DFT results

Al(CH3CH(CH2)CH3)3Br → Al(CH3CH(CH2)CH3)3 + Br (all species adsorbed, Al3Ti(110), Al termination) | rev-vdW-DF2 | Al-Br distance in the transition state (breaking bond) 3.51 Å | magnitude of the transition state's imaginary frequency (rigid slab) 28 cm-1 | net Bader charge on the adsorbate in the transition state -0.90 e | zero-point correction to the forward barrier 0.01 eV